Crystal	Case	Method	Core-level Mo 3d5/2 binding energy (from the Fermi level, calibrated to one measured line) [eV]	Core-level Mo 3d5/2 binding-energy shift (relative to the substrate's own line) [eV]	Initial-state part of the Mo 3d5/2 shift (relative to the substrate's own line) [eV]	Final-state (screening) part of the Mo 3d5/2 shift (relative to the substrate's own line) [eV]
bare Mo(110) slab	surface Mo atom (bonded to 10 Mo, and to O of the adsorbate; level with the adsorbate-free surface's top heavy atom; one of 2 alike) beside intact adsorbed acetone, at a coverage of 0.89/nm²	r²SCAN ΔSCF on r²SCAN+rVV10 geometries	227.83	-0.06	0.06	-0.12